## SnAlZn$_2$Ba in I4mm
r²SCAN results
density of states N(E) averaged over approximately E$_F$ ± 0.4 eV: 0.322 states/eV per atom

## ScHf4N4 in I4/m, neutral N vacancy, 36-atom cell
HSE results
density of states N(E) averaged over approximately E$_F$ ± 0.4 eV: 0.310 states/eV per atom

## PdYBa$_2$O$_6$ in Fm$\bar{3}$m, $\mathrm{Zr_{Y}}$, substitution level 1/4
r²SCAN results
density of states N(E) averaged over approximately E$_F$ ± 0.4 eV: 0.653 states/eV per atom

## Al2NP in P-4m2, C substituting for N, 1 in 8
r²SCAN results
density of states N(E) averaged over approximately E$_F$ ± 0.4 eV: 0.184 states/eV per atom

## Zn$_8$AuMg$_3$ in R3m, $\mathrm{Ga_{Zn}}$ (site 2 of 4), Ga doping level: 12.5%
r2SCAN+SOC results
density of states N(E) averaged over approximately E$_F$ ± 0.4 eV: 0.229 states/eV per atom

## Ir2Pd3 in R-3m, Au substituting for Pd (next to 3 Ir and 9 Pd), 1 in 21
r²SCAN results
density of states N(E) averaged over approximately E$_F$ ± 0.4 eV: 1.176 states/eV per atom

## HfZrCTe in P63mc, neutral Te-on-Hf antisite, 32-atom cell
r2SCAN+SOC results
density of states N(E) averaged over approximately E$_F$ ± 0.4 eV: 0.268 states/eV per atom

## Ir$_3$Si in I4/mcm
TPSS results
density of states N(E) averaged over approximately E$_F$ ± 0.4 eV: 0.585 states/eV per atom

## Zn$_5$Rh$_5$Sr$_2$ in Pmmm, neutral $\mathrm{Va_{Zn}}$ (next to 4 Rh and 4 Zn), periodic cell with 24 atoms
HSE results
density of states N(E) averaged over approximately E$_F$ ± 0.4 eV: 0.364 states/eV per atom

## Ni$_4$Pd$_3$Co in C2/m, $\mathrm{Zn_{Co}}$, substitution level 1/4
r²SCAN results
density of states N(E) averaged over approximately E$_F$ ± 0.4 eV: 0.988 states/eV per atom
spin polarization near E$_F$: -69.84 %
total magnetization of the cell: 22.15 Bohr magnetons
maximum local spin moment: 2.199 Bohr magnetons

## Cu$_3$Au$_{13}$ in Amm2, neutral $\mathrm{Cu_{Au}}$ (site 1 of 7), periodic cell with 32 atoms
HSE results
density of states N(E) averaged over approximately E$_F$ ± 0.4 eV: 0.212 states/eV per atom

## Al$_5$Ti$_2$Zr in C2/m, neutral $\mathrm{Al_{Ti}}$, periodic cell with 32 atoms
r2SCAN+SOC results
density of states N(E) averaged over approximately E$_F$ ± 0.4 eV: 0.437 states/eV per atom

## CuSr$_2$SO$_2$ in Immm
r²SCAN results
density of states N(E) averaged over approximately E$_F$ ± 0.4 eV: 0.140 states/eV per atom

## Sn$_4$Ti$_5$ in P6$_3$/mcm, neutral $\mathrm{Va_{Sn}}$ (9-fold site), periodic cell with 36 atoms
r2SCAN+SOC results
density of states N(E) averaged over approximately E$_F$ ± 0.4 eV: 0.855 states/eV per atom

## V$_2$LaSi$_2$C in P4/mmm
GGA-PBEsol results
density of states N(E) averaged over approximately E$_F$ ± 0.4 eV: 0.643 states/eV per atom

## Cu$_2$BeGeSe$_4$ in I$\bar{4}$2m, $\mathrm{P_{Se}}$, substitution level 1/16
HSE results
density of states N(E) averaged over approximately E$_F$ ± 0.4 eV: 0.166 states/eV per atom

## Zr$_4$ScSe$_8$ in R$\bar{3}$m
GFN1-xTB (tight binding) results
remark: doubtful: it relaxed to a cell whose proportions differ from the given one's by over 8%
density of states N(E) averaged over approximately E$_F$ ± 0.4 eV: 2.991 states/eV per atom

## Pt$_3$V in P6$_3$/mmc
GGA-PBEsol results
density of states N(E) averaged over approximately E$_F$ ± 0.4 eV: 1.081 states/eV per atom
spin polarization near E$_F$: 10.20 %
maximum local spin moment: 0.355 Bohr magnetons
expt.: Pt3V (phase not stated): ordered moment 1 μB (for V, 1.7 K, atomically ordered)

## SnAgBa in P4/nmm, neutral $\mathrm{Va_{Ba}}$, periodic cell with 24 atoms
TPSS results
density of states N(E) averaged over approximately E$_F$ ± 0.4 eV: 0.692 states/eV per atom

## Pt$_4$Zr$_3$Si$_4$ in Immm
SCAN+rVV10 results
density of states N(E) averaged over approximately E$_F$ ± 0.4 eV: 0.281 states/eV per atom

## IrCuIn4 in P4/mmm, neutral Ir vacancy, 24-atom cell
HISS results
density of states N(E) averaged over approximately E$_F$ ± 0.4 eV: 0.367 states/eV per atom

## Y5Si3 in P63/mcm
HSEsol results
density of states N(E) averaged over approximately E$_F$ ± 0.4 eV: 0.449 states/eV per atom

## Ta2N in P-31m
HSEsol results
density of states N(E) averaged over approximately E$_F$ ± 0.4 eV: 0.274 states/eV per atom

## Ag$_3$Ni$_2$PtO$_6$ in C2/m, neutral $\mathrm{Va_{Ag}}$ (site 1 of 2), periodic cell with 36 atoms
r2SCAN+rVV10 results
density of states N(E) averaged over approximately E$_F$ ± 0.4 eV: 0.205 states/eV per atom
spin polarization near E$_F$: 85.30 %
total magnetization of the cell: 8 Bohr magnetons
maximum local spin moment: 1.593 Bohr magnetons